With DFT (r2SCAN), we obtain for RbCrVF6 (Imma) a calculated electronic band gap of 0.00 eV.
Calculations on ZnAgKTe2 (Cmme, no. 67) with hybrid DFT (HSE06) yield a calculated electronic band gap of 2.12 eV.
With DFT (r2SCAN), we obtain for Cu6GdO8I (Fm-3m, no. 225) a mass density of 6.60 g/cm^3, an E_compound − E_competing phases of 3 meV per atom, a cohesive energy E_c of 4.40 eV atom⁻¹ and a density of states at the Fermi level of 0.21 per eV per atom.
Calculations on Co3O4 (Cmmm) with r2SCAN+U+rVV10 yield a calculated electronic band gap of 0.00 eV.
Calculations on MoCr3S6 (R-3, no. 148) with DFT (r2SCAN) yield a mass density of 4.16 g/cm^3, an E_compound − E_competing phases of 49 meV per atom and a cohesive energy E_c of 4.34 eV atom⁻¹.
Calculations on Ta2Hf4O13 (Ima2, no. 46) with hybrid DFT (HSE06) yield a calculated E_g^dir of 4.39 eV, a mass density of 10.68 g/cm^3 and an E_compound − E_competing phases of 51 meV per atom.
Calculations on MoY3Sm3Te2 (P-62m, no. 189) with the free ion's multiplets yield a μ_eff (free f ion, 300 K) of 1.6 μ_B.
With DFT (PBE), we obtain for CaCu5-type Cu5Y an E_f of -0.20 eV atom⁻¹.
With DFT (PBE), we obtain for ArCrI3 (P63/mmc) a net magnetization of 0.00 μB/atom.
With DFT (r2SCAN), we obtain for thorium oxide difluoride (P-3c1, no. 165) a calculated electronic band gap of 5.58 eV.
Calculations on La2GeI2 (P-3m1, no. 164) with r2SCAN+D4 yield a calculated electronic band gap of 0.60 eV.
With r2SCAN+U, we obtain for ABW-type FeCsSiO4 a largest local moment of 3.80 μ_B, a spontaneous magnetization of 0.00 T and an E(lowest non-FM order) − E(FM) of -14 meV per magnetic atom.